* TlSbP2Se6 [#4]: r2SCAN+rVV10 and r2SCAN elastic constant C11 37.6 GPa, elastic constant C12 15.9 GPa, elastic constant C13 15.3 GPa, elastic constant C22 24.0 GPa, elastic constant C23 19.0 GPa, elastic constant C33 33.0 GPa
* SnCdAg2Se2S2 [#42]: r2SCAN+rVV10 and r2SCAN elastic constant C44 12.5 GPa, elastic constant C55 18.3 GPa, elastic constant C66 6.0 GPa
* Se2S [#5]: r2SCAN+rVV10 and r2SCAN elastic constant C46 5.7 GPa
* La3CuGeSe7 [P63]: r2SCAN+rVV10 and r2SCAN elastic constant C11 101 GPa, elastic constant C12 34.2 GPa, elastic constant C13 41.4 GPa, elastic constant C33 88.5 GPa, elastic constant C44 30.9 GPa
* Hf2Se3S3 [#6]: r2SCAN+rVV10 and r2SCAN elastic constant C44 17.9 GPa, elastic constant C55 7.9 GPa, elastic constant C66 35.2 GPa, elastic constant C15 0.2 GPa, elastic constant C25 1.3 GPa, elastic constant C35 2.5 GPa
* Cd2HgS3 [#9]: r2SCAN+rVV10 and r2SCAN elastic constant C44 12.8 GPa, elastic constant C55 13.0 GPa, elastic constant C66 18.0 GPa, elastic constant C15 7.1 GPa, elastic constant C25 -7.2 GPa, elastic constant C35 -0.2 GPa
* Ba2Ge5Si3O18 [P-6]: r2SCAN elastic constant C11 197 GPa, elastic constant C12 71.9 GPa, elastic constant C13 89.3 GPa, elastic constant C33 245 GPa, elastic constant C44 56.6 GPa
* InBi3S6 [#36]: r2SCAN+rVV10 and r2SCAN elastic constant C44 19.3 GPa, elastic constant C55 12.6 GPa, elastic constant C66 12.9 GPa
* Na2ZnSiO4 [Pc]: r2SCAN elastic constant C11 131 GPa, elastic constant C12 39.7 GPa, elastic constant C13 70.7 GPa, elastic constant C22 125 GPa, elastic constant C23 84.7 GPa, elastic constant C33 132 GPa
* Ga2Rb2P2S9 [#31]: r2SCAN+rVV10 and r2SCAN elastic constant C44 6.4 GPa, elastic constant C55 3.3 GPa, elastic constant C66 3.6 GPa
* anatase-type TaON: r2SCAN elastic constant C11 483 GPa, elastic constant C12 130 GPa, elastic constant C13 164 GPa, elastic constant C33 232 GPa, elastic constant C44 49.8 GPa, elastic constant C66 67.8 GPa
* La3Si2O7Cl3 [#4]: r2SCAN elastic constant C46 -3.1 GPa